DFT results

Crystal & Symmetry & Theory & Cell volume per atom [Å³ per atom] \\
\hline
S4SnZr & P2/m & PBE+D3(BJ) & 22.3 \\